First-principles data

At the r2SCAN + Landauer transport level, B solute at the Σ17(410)[001] STGB in fcc Cu (solute in interstitial positions, 1.26 per nm² of boundary area) (remark: this method missed its lab check on pure metals' clean boundaries; may not be converged) shows an excess specific resistance relative to the clean boundary of 0.033 fΩ m², a RA product of 0.162 fΩ m², an average reflection probability R of 15.6 % and an area-normalized Landauer conductance of 0.9594 ×10¹⁵ S/m².
At the LAK + Landauer transport level, Ti at the Σ9 (114)[1-10] symmetric tilt grain boundary in bcc W (substituting for W, 4.69 solute atoms per nm²) (remark: the same calculation in r2SCAN missed its lab check on pure metals' clean boundaries; may not be converged) shows an excess specific resistance relative to the clean boundary of -0.030 fΩ m², a RA product of 1.51 fΩ m², an average reflection probability R of 53.6 % and an area-normalized Landauer conductance of 0.3549 ×10¹⁵ S/m².
According to r2SCAN + Landauer transport, the Sn-decorated Σ3(112)/[1-10] STGB in fcc-Rh (substituted for Rh, areal solute concentration 2.83 atoms/nm²) (remark: this method missed its lab check on pure metals' clean boundaries; may not be converged) has an excess specific resistance relative to the clean boundary of 0.126 fΩ m², a RA product of 0.494 fΩ m², an average reflection probability R of 53.3 % and an area-normalized Landauer conductance of 1.080 ×10¹⁵ S/m².